PBE0 run on h-BN, vacancy–Be complex (VB–BeB) (remark: Be_B–v_B(-3) may not be converged; Be_B–v_B can rearrange into a lower defect; v_B can rearrange into a lower defect) finished: E_b for (Be_B-V_B)′′′ formed from Be_B′ + V_B′′ (> 0 is attractive) = -0.99 eV
r2SCAN with HSE06 band edges run on gamma-TeO2 (P212121), O vacancy, site 4a at 0.23 0.36 0.54 (remark: further charges may be stable) finished: ZPL of the conduction-band-to-defect transition (initial charge state +2) = 2.15 eV, reorganisation energy λ for electron capture by a centre of charge +2 = 1.49 eV, mean phonon energy ħω for electron capture at q = +2 = 21 meV, lower-bound Huang-Rhys factor for capture of an electron by the defect with charge +2 = 69.8, classical barrier for electron capture by multiphonon emission at a center of charge +2 = 0.07 eV
r²SCAN run on Y7Pd2Se2 (Imm2), (100) surface, ending in Y7Pd2Se2 over Y7Pd2Se2 finished: outward displacement of the outermost Pd atoms relative to the slab centre = -0.20 angstrom
r2SCAN+rVV10 run on tetragonal Sr2SeS (100) surface (P4/mmm), half a plane of SrSe termination above SrS finished: mean in-plane tensile surface stress = 0.4 N/m
r2SCAN with HSE06 band edges run on La2WO6 (Pmn21), Cl on O's site, site 2a at 0 0.45 0.54 (remark: further charges may be stable) finished: (+/0) thermodynamic transition level above the valence band edge = 3.29 eV, (+/0) thermodynamic transition level below the conduction band edge = 1.05 eV
r²SCAN run on hexagonal ScMn6Ge6 (P6/mmm), neutral Mn vacancy (VMn), Mn-rich finished: formation energy = 1.6 eV
r²SCAN run on hexagonal Zr6NiGa2 (0001) surface (P-62m), Zr3Ni termination above Zr3Ga2 finished: work function = 3.3 eV
r²SCAN run on HfSiO4 (I41/amd), La on Hf's site next to Ti on Hf's site finished: E_b for (La_Hf-Ti_Hf)^• formed from La_Hf^• + Ti_Hf^× (> 0 is attractive) = 0.21 eV, E_b for (La_Hf-Ti_Hf)^× formed from La_Hf^× + Ti_Hf^× (> 0 is attractive) = 0.21 eV, E_b for (La_Hf-Ti_Hf)′ formed from La_Hf′ + Ti_Hf^× (> 0 is attractive) = 0.06 eV, E_b for (La_Hf-Ti_Hf)′′ formed from La_Hf′ + Ti_Hf′ (> 0 is attractive) = -0.22 eV, E_b for (La_Hf-Ti_Hf)′′′ formed from La_Hf′ + Ti_Hf′′ (> 0 is attractive) = -0.43 eV
HSE run on monoclinic InSb2S4Cl (001) surface (C2/m), SbS termination above S, from the bulk band edges finished: valence band maximum below the vacuum level = 5.8 eV
r2SCAN+rVV10 with HSE06 band edges run on monoclinic Mg3Se2S (Cc), F substitutional on S (FS) finished: (+/0) thermodynamic transition level above the valence band edge = 3.06 eV, (+/0) thermodynamic transition level below the conduction band edge = 0.79 eV, (0/-) thermodynamic transition level above the valence band edge = 3.51 eV, (0/-) thermodynamic transition level below the conduction band edge = 0.34 eV
r²SCAN run on monoclinic Cu3In2GaSe6 (20-1) surface (C2), Se termination above Cu3In3Se4, from the bulk band edges finished: valence band maximum below the vacuum level = 5.0 eV
r2SCAN with HSE06 band edges run on wurtzite-stannite Cu2MgSiS4, Co substitutional on Mg (CoMg), in the growth that favours it most finished: formation energy E_f of the defect with charge +1 for a Fermi level at the top of the valence band = 0.27 eV, formation energy E_f of the defect with charge 0 for a Fermi level at the top of the valence band = 0.03 eV, formation energy E_f of the defect with charge -1 for a Fermi level at the top of the valence band = 1.94 eV, formation energy E_f of the defect with charge -2 for a Fermi level at the top of the valence band = 5.52 eV
r²SCAN run on PrV2Al20 (Fd-3m), (111) surface, ending in 3 Al over 3 Al and 6 Al finished: work function = 4.5 eV
r2SCAN+U run on rhombohedral NiRuF6 (01-12) surface (R-3), half a plane of F termination above 2 F, NiRu, 2 F, 2 F and 2 F finished: local magnetic moment of the topmost Ni atoms = 1.72 μB, local magnetic moment of the topmost Ru atoms = 1.07 μB
r²SCAN run on rock-salt NbN, dilute B substitutional on N (BN) (remark: with a chemical potential of -1.78 eV for the replaced atom) finished: solution energy relative to the elemental solute = -1.04 eV
r²SCAN run on Ga3AlN4 (Pm), (001) surface, ending in GaN over GaN and AlN and, on the other side, ending in GaN over AlN finished: surface energy γ̄ (mean of top and bottom surfaces) = 1.89 J m⁻², offset of occupied surface levels above the VB edge = 0.18 eV, bulk CBM minus lowest unoccupied surface-state energy = 0.30 eV, directionally averaged mean tensile surface stress f = -1.5 N/m
r²SCAN run on cation-ordered orthorhombic ZnTiN2 (100) surface, ZnTiN2 termination above ZnTiN2, from the bulk band edges finished: conduction band minimum below the vacuum level = 2.1 eV
r2SCAN with HSE06 band edges run on orthorhombic Cu2HgSiSe2S2 (Fmm2), S vacancy (VS) finished: (2+/0) thermodynamic transition level above the valence band edge = 0.17 eV, (2+/0) thermodynamic transition level below the conduction band edge = 1.15 eV
r²SCAN run on tetragonal CuIn2AsS2 (101) surface (I-4m2), As termination above In and, on the other side, Cu termination above S finished: surface energy γ̄ (mean of top and bottom surfaces) = 0.57 J m⁻², directionally averaged mean tensile surface stress f = 0.2 N/m
r2SCAN with HSE06 band edges run on α-quartz-type GaAsO4 (P3121), Cr on Ga's site finished: zero-phonon line energy E_ZPL for capture of a hole by the defect with charge 0 = 3.06 eV, lattice reorganization energy λ (h⁺ capture, initial q = 0) = 1.18 eV, ⟨ħω⟩ (h⁺ capture, initial q = 0) = 80 meV, classical barrier ΔE_b for non-radiative hole capture in the 0 charge state = 0.74 eV, emission maximum assuming radiative hole capture by a center of charge 0 = 1.87 eV, emission linewidth at room temperature for hole capture by the 0 charge state = 0.76 eV
r²SCAN run on tetragonal TaRu (101) surface (P4/mmm), TaRu termination above TaRu finished: specific surface energy = 2.1 J m⁻²
HSE run on zinc-blende SiGe (F-43m), Sb on Si's site next to interstitial H, an ordered alloy (remark: Sb_Si–H_i can rearrange into a lower defect) finished: total magnetic moment in charge state +2 = 0 μB
r²SCAN run on monoclinic Sr2GdRuO6 (001) surface (P21/c), O termination above 2 Sr, from the bulk band edges finished: valence band maximum below the vacuum level = 3.6 eV
r²SCAN run on Ti2AlC MAX phase (P63/mmc), dilute Ru solute (remark: it replaces Al; with a chemical potential of -0.83 eV for the replaced atom) finished: solution energy relative to the elemental solute = 0.39 eV